Within MACE-MPA-0 (machine-learned potential), a Cd-for-Al substitution in Cu3Al (space group Pm-3n) (sublattice concentration 1/8) is found to have a substitution energy of 1.0 eV.